Formula  Symmetry  Case  Functional  Remark  Result
GaPtNb  F-43m  ε_[001] = -1%, uniaxial  MS-PBEl  -  atomic volume 18.0 Å^3/atom
CoNi3S4  P-43m  -  PBEsol  -  net spin moment 0.17 Bohr magnetons per atom
Ti$_{2}$Hf$_{2}$O  P-3m1  -  PBEsol  -  N(E) within ~0.2 eV of E$_{F}$ 0.841 states/eV per atom
IrTi$_{7}$  Pm-3  -  HSE06  -  computed band gap 0.00 eV
HgNaSbSe$_{4}$  I-4  in the unit cell of NaHgSbS$_{4}$  r2SCAN  -  static relative permittivity 11.9
LaNiAl4Ge2  R-3m  +2% biaxial strain in the (0001) plane, other dimensions held  PBEsol  without LO-TO splitting  highest phonon wavenumber at q = 0 (without LO–TO splitting) 320 cm⁻¹
SnGe2SiS8  P-4  -  MACE-MPA-0 (machine-learned potential)  -  Voigt–Reuss–Hill shear modulus 14.13 GPa; polycrystalline Young's modulus (Hill) 34.84 GPa; C$_{11}$ 39.09 GPa; C$_{12}$ 1.88 GPa; C$_{13}$ 20.52 GPa; C$_{33}$ 42.89 GPa
AlAgPtW  F-43m  -  SCAN  -  N(E) within ~0.2 eV of E$_{F}$ 1.119 states/eV per atom; average electron speed at the Fermi level 2.008 10⁵ m/s
PbScAgO$_{4}$  I-4  -  r2SCAN  -  computed band gap 0.85 eV
PdPtFeTa  I-4m2  +2% equibiaxial strain in (001), other strain components zero  r2SCAN  -  N(E) within ~0.2 eV of E$_{F}$ 0.767 states/eV per atom; average electron speed at the Fermi level 2.790 10⁵ m/s; spin polarization around the Fermi energy -50.94 %; largest on-site spin moment 2.718 μ_B; strain energy E$_{s}$ 17.62 meV/atom; half-trace of the in-plane stress tensor (compression negative) 8.833 GPa
MnV$_{2}$  I4/mmm  -1.5% equibiaxial strain in (110), other strain components zero  HSE06  -  computed band gap 0.00 eV
CaHSCl  P63mc  on the lattice of SrHSCl  PBEsol  -  computed band gap 3.99 eV